Simulation summary

CoRuV₂Si₂ (R3̄m), -0.5% biaxial strain in the (0001) plane
functional: SevenNet-0 (machine-learned potential)
volume: 14.5 Å³/atom

Mo₆WC₇ (P6̄m2)
functional: revTPSS
volume: 10.3 Å³/atom

In₂Ag₃Ni₃ (R3m), at 20 GPa
functional: PBEsol
volume: 13.5 Å³/atom

ordered In₀.₅Ga₀.₅AlO₃ (R3), +1.5% uniaxial strain along [11-20]
functional: PBEsol
volume: 9.8 Å³/atom